PBEsol ΔSCF on r2SCAN geometries run on diamond-cubic Ge (space group Fd-3m, #227), In_Ge-H_i, at the measured lattice, charge 0, atom: Ge with 1 H at 1.57 Å and 3 Ge at 2.43 Å, 1.6 Å from the defect (remark: such values missed their lab check; one k-point can split like atoms by about 0.3 eV) finished: core-level Ge 2p binding-energy shift (relative to the perfect crystal) = 0.21 eV
r2SCAN ΔSCF on HSE06 geometries run on SiO2/Si0.75Ge0.25(001) strained to Si, Ge atom (bonded to 3 Si at 2.39 to 2.72 Å and 1 Ge at 2.43 Å; 2.1 Å from the defect's centre; 7.7 Å into the Si0.75Ge0.25 from the other interface) at a Si vacancy (charge -2; 8.9 Å into the Si0.75Ge0.25 from the interface) in a stack (remark: atoms' shifts narrowly missed their lab check; one small model of the interface; the alloy is an ordered stand-in) finished: core-level Ge 2p binding-energy shift (relative to the same atom without the defect) = -0.96 eV
HSE06 ΔSCF on r2SCAN geometries run on rutile GeO2 (space group P42/mnm), Ga on Ge's site next to a vacancy of O, charge -1, atom: Ge with 5 O at 1.91 to 1.95 Å, 1.8 Å from the defect (remark: such values missed their lab check) finished: core-level Ge 2p binding-energy shift (relative to the perfect crystal) = -1.09 eV